When a neutral palladium antisite on the copper site (next to 3 Cu and 9 Pd) in Cu4 In1 Pd7 (P-1) (24-atom cell, from the pure elements) is calculated with hybrid DFT (HSE06) (remark: doubtful: it includes the strain energy of another functional's geometry), the defect formation enthalpy ΔH_f is 0.09 eV.
When a neutral vanadium antisite on the copper site in Au6 Cu1 V1 (Pmmm) (32-atom cell, from the pure elements) is calculated with AM05 (remark: doubtful: it includes the strain energy of another functional's geometry), the defect formation enthalpy ΔH_f is 0.62 eV.
We ran MACE-MPA-0 (machine-learned potential) on a neutral nickel vacancy (site 1 of 4) in Fe1 Mn1 Ni4 Pd2 (Pmm2) (32-atom cell, from the pure elements) and found that its defect formation enthalpy ΔH_f is 1.49 eV.
When a neutral hafnium vacancy (site 2 of 2) in Ca1 Hf2 N4 Sc1 (Imma) (32-atom cell, from the pure elements) is calculated with PET-OMat-S (machine-learned potential), the defect formation enthalpy ΔH_f is 6.92 eV.
We ran AM05 on a neutral antimony antisite on the arsenic site in Al2 As1 Ga2 Sb3 (Pmm2) (32-atom cell, from the pure elements) (remark: doubtful: it includes the strain energy of another functional's geometry) and found that its defect formation enthalpy ΔH_f is 0.43 eV.
We ran optB88-vdW on a neutral V-on-Si antisite in VSi2 (I4/mmm) (27-atom cell, V-rich) (remark: doubtful: it includes the strain energy of another functional's geometry) and found that its defect formation enthalpy ΔH_f is 0.35 eV.
We ran OFR2 on a neutral tellurium vacancy (site 3 of 4) in Hf3 S1 Se1 Te4 (P3m1) (36-atom cell, from the pure elements) (remark: doubtful: it includes the strain energy of another functional's geometry) and found that its defect formation enthalpy ΔH_f is 3.35 eV.
When a neutral germanium vacancy (site 1 of 6) in C1 Ge6 Si1 (P1) (32-atom cell, from the pure elements) is calculated with DFT (PBEsol), the defect formation enthalpy ΔH_f is 1.68 eV.
When a neutral indium vacancy (site 7 of 8) in In8 S2 Se5 Te1 (P3m1) (48-atom cell, from the pure elements) is calculated with PET-OMat-S+D3(BJ) (machine-learned potential), the defect formation enthalpy ΔH_f is 2.66 eV.
When a neutral V vacancy (site 2 of 3) in TiV3C2P2 (P3m1) (32-atom cell, from the pure elements) is calculated with PET-MAD-S 1.6 (machine-learned potential), the defect formation enthalpy ΔH_f is 3.92 eV.
We ran hybrid DFT (HSE06) on a neutral copper vacancy in Cu1 Ir2 Ta1 (P4/mmm) (32-atom cell, from the pure elements) (remark: doubtful: it includes the strain energy of another functional's geometry) and found that its defect formation enthalpy ΔH_f is 1.83 eV.
We ran DFT (r2SCAN) on a neutral niobium vacancy in Al4 Nb1 Ni2 Ru3 (Amm2) (40-atom cell, from the pure elements) and found that its defect formation enthalpy ΔH_f is 1.67 eV.
We ran DFT (r2SCAN) on a neutral Zn vacancy (site 2 of 3) in HgZn2S3 (Pmm2) (48-atom cell, from the pure elements) and found that its defect formation enthalpy ΔH_f is 4.18 eV.
When a neutral tin vacancy (site 1 of 2) in Bi1 Sn4 Te5 (R-3m) (30-atom cell, from the pure elements) is calculated with hybrid DFT (HSE06) (remark: doubtful: it includes the strain energy of another functional's geometry), the defect formation enthalpy ΔH_f is -0.98 eV.
We ran PBEsol+D3(BJ) on a neutral phosphorus vacancy (next to 4 Ga) in Al1 As3 Ga4 P2 (P1) (30-atom cell, from the pure elements) (remark: doubtful: it includes the strain energy of another functional's geometry) and found that its defect formation enthalpy ΔH_f is 3.36 eV.
We ran hybrid DFT (HSE06) on a neutral titanium vacancy in Ir1 Ti1 V2 (P4₂/mmc) (32-atom cell, from the pure elements) (remark: doubtful: it includes the strain energy of another functional's geometry) and found that its defect formation enthalpy ΔH_f is 2.47 eV.